First-principles data

Formula  Case  Functional  Remark  Barrier to permeation (highest point of the easiest path through the glass, relative to the free gas) [eV]  Barrier to diffusion (highest point of the easiest path through the glass, relative to the lowest site) [eV]  Zero-point correction to the barrier to permeation [eV]
amorphous SiO2 of ordinary density, built by bond switching  one H2 molecule, at one cell's bottleneck, centred 2.53 Å from the nearest atom of the undisturbed glass, closest contact H to O 2.58 Å  r²SCAN+rVV10  this method missed its lab check on average over such films; the glass is a bond-switching model  0.05  0.18  0.07